{"compound": "an isolated pair of neutral Rb and Nb atoms", "system": "lowest electronic state found, relative to the separate atoms", "method": "scalar-relativistic ωB97M-V", "remark": "not checked against measurements", "interatomic potential at 0.3 Å [eV]": 9465.6, "interatomic potential at 0.35 Å [eV]": 6314.3, "interatomic potential at 0.4 Å [eV]": 4431.7, "interatomic potential at 0.45 Å [eV]": 3231.7, "interatomic potential at 0.5 Å [eV]": 2312.0, "interatomic potential at 0.6 Å [eV]": 1256.0}
{"compound": "an isolated pair of neutral Co and Tl atoms", "system": "lowest electronic state found, relative to the separate atoms", "method": "scalar-relativistic PBE0", "remark": "not checked against measurements; lacks spin-orbit coupling, which matters here", "interatomic potential at 1.6 Å [eV]": 13.47, "interatomic potential at 1.8 Å [eV]": 4.881, "interatomic potential at 2 Å [eV]": 1.019, "interatomic potential at 2.2 Å [eV]": -0.676, "interatomic potential at 2.4 Å [eV]": -1.345}
{"compound": "an isolated pair of neutral Xe and Tl atoms", "system": "lowest electronic state found, relative to the separate atoms", "method": "scalar-relativistic PBE0", "remark": "not checked against measurements", "interatomic potential at 0.4 Å [eV]": 9223.9, "interatomic potential at 0.45 Å [eV]": 6482.6, "interatomic potential at 0.5 Å [eV]": 4716.2, "interatomic potential at 0.6 Å [eV]": 2651.9, "interatomic potential at 0.7 Å [eV]": 1547.0, "interatomic potential at 0.8 Å [eV]": 948.1}
{"compound": "two-atom system of uncharged Ar and Ru in free space", "system": "lowest electronic state found, relative to the separate atoms", "method": "scalar-relativistic PBE0", "remark": "not checked against measurements", "interatomic potential at 0.6 Å [eV]": 821.8, "interatomic potential at 0.7 Å [eV]": 499.1, "interatomic potential at 0.8 Å [eV]": 302.2, "interatomic potential at 0.9 Å [eV]": 182.8, "interatomic potential at 1 Å [eV]": 114.2, "interatomic potential at 1.1 Å [eV]": 73.33}
{"compound": "an isolated pair of neutral Be and Ta atoms", "system": "lowest electronic state found, relative to the separate atoms", "method": "scalar-relativistic r2SCAN", "remark": "not checked against measurements", "interatomic potential at 0.15 Å [eV]": 8663.3, "interatomic potential at 0.2 Å [eV]": 4776.3, "interatomic potential at 0.25 Å [eV]": 2893.5, "interatomic potential at 0.3 Å [eV]": 1884.6, "interatomic potential at 0.35 Å [eV]": 1283.9, "interatomic potential at 0.4 Å [eV]": 897.7}
{"compound": "two-atom system of uncharged Pd and Bi in free space", "system": "lowest electronic state found, relative to the separate atoms", "method": "scalar-relativistic r2SCAN", "remark": "not checked against measurements", "interatomic potential at 0.4 Å [eV]": 8449.3, "interatomic potential at 0.45 Å [eV]": 5911.3, "interatomic potential at 0.5 Å [eV]": 4276.3, "interatomic potential at 0.6 Å [eV]": 2402.0, "interatomic potential at 0.7 Å [eV]": 1394.5, "interatomic potential at 0.8 Å [eV]": 829.1}
{"compound": "an isolated pair of neutral S and Ti atoms", "system": "lowest electronic state found, relative to the separate atoms", "method": "scalar-relativistic r2SCAN", "remark": "not checked against measurements; r2SCAN's free Ti atom has a configuration that isn't the lowest in CCSD(T)", "interatomic potential at 0.8 Å [eV]": 186.6, "interatomic potential at 0.9 Å [eV]": 113.2, "interatomic potential at 1 Å [eV]": 69.44, "interatomic potential at 1.1 Å [eV]": 43.93, "interatomic potential at 1.2 Å [eV]": 27.97, "interatomic potential at 1.3 Å [eV]": 17.27}
{"compound": "an isolated pair of neutral Te atoms", "system": "lowest electronic state found, relative to the separate atoms", "method": "scalar-relativistic PBE0", "remark": "not checked against measurements", "interatomic potential at 2.4 Å [eV]": -2.840}
{"compound": "an isolated pair of neutral Y and Nb atoms", "system": "lowest electronic state found, relative to the separate atoms", "method": "scalar-relativistic r2SCAN", "remark": "not checked against measurements", "interatomic potential at 0.3 Å [eV]": 9821.2, "interatomic potential at 0.4 Å [eV]": 4666.7, "interatomic potential at 0.45 Å [eV]": 3343.0, "interatomic potential at 0.5 Å [eV]": 2385.0, "interatomic potential at 0.6 Å [eV]": 1312.3, "interatomic potential at 0.7 Å [eV]": 787.2}
{"compound": "an isolated pair of neutral Fe and Se atoms", "system": "lowest electronic state found, relative to the separate atoms", "method": "scalar-relativistic r2SCAN", "remark": "not checked against measurements", "interatomic potential at 1.2 Å [eV]": 38.35, "interatomic potential at 1.3 Å [eV]": 23.09, "interatomic potential at 1.4 Å [eV]": 13.20, "interatomic potential at 1.5 Å [eV]": 6.682, "interatomic potential at 1.6 Å [eV]": 2.445, "interatomic potential at 1.8 Å [eV]": -1.894}
{"compound": "two-atom system of uncharged P and Pt in free space", "system": "lowest electronic state found, relative to the separate atoms", "method": "scalar-relativistic r2SCAN", "remark": "not checked against measurements", "interatomic potential at 0.25 Å [eV]": 10812.7, "interatomic potential at 0.3 Å [eV]": 6912.8, "interatomic potential at 0.35 Å [eV]": 4643.8, "interatomic potential at 0.4 Å [eV]": 3226.5, "interatomic potential at 0.45 Å [eV]": 2286.7, "interatomic potential at 0.5 Å [eV]": 1650.5}
{"compound": "two-atom system of uncharged Mo and In in free space", "system": "lowest electronic state found, relative to the separate atoms", "method": "scalar-relativistic PBE0", "remark": "not checked against measurements", "interatomic potential at 2.4 Å [eV]": -0.208, "interatomic potential at 2.6 Å [eV]": -0.778}
{"compound": "two-atom system of uncharged Na and In in free space", "system": "lowest electronic state found, relative to the separate atoms", "method": "scalar-relativistic MP2", "remark": "not checked against measurements", "interatomic potential at 1.1 Å [eV]": 61.74, "interatomic potential at 1.2 Å [eV]": 39.89, "interatomic potential at 1.3 Å [eV]": 26.34, "interatomic potential at 1.4 Å [eV]": 17.82, "interatomic potential at 1.5 Å [eV]": 12.33, "interatomic potential at 1.6 Å [eV]": 8.695}
{"compound": "two-atom system of uncharged Hg and Bi in free space", "system": "lowest electronic state found, relative to the separate atoms", "method": "scalar-relativistic LDA", "remark": "not checked against measurements; lacks spin-orbit coupling, which matters here", "interatomic potential at 2 Å [eV]": 4.840, "interatomic potential at 2.2 Å [eV]": 1.528, "interatomic potential at 2.4 Å [eV]": 0.277, "interatomic potential at 2.6 Å [eV]": -0.124, "interatomic potential at 2.8 Å [eV]": -0.363, "interatomic potential at 3 Å [eV]": -0.408}
{"compound": "two-atom system of uncharged N and Bi in free space", "system": "lowest electronic state found, relative to the separate atoms", "method": "scalar-relativistic MP2", "remark": "not checked against measurements; lacks spin-orbit coupling, which matters here", "interatomic potential at 0.8 Å [eV]": 194.2, "interatomic potential at 0.9 Å [eV]": 122.1, "interatomic potential at 1 Å [eV]": 77.45, "interatomic potential at 1.1 Å [eV]": 47.80, "interatomic potential at 1.2 Å [eV]": 28.20, "interatomic potential at 1.3 Å [eV]": 15.43}
{"compound": "two-atom system of uncharged Al and Os in free space", "system": "lowest electronic state found, relative to the separate atoms", "method": "scalar-relativistic CCSD(T)", "remark": "not checked against measurements; lacks spin-orbit coupling, which matters here", "interatomic potential at 1.5 Å [eV]": 11.72, "interatomic potential at 1.8 Å [eV]": 0.766, "interatomic potential at 2 Å [eV]": -1.505, "interatomic potential at 2.2 Å [eV]": -2.369}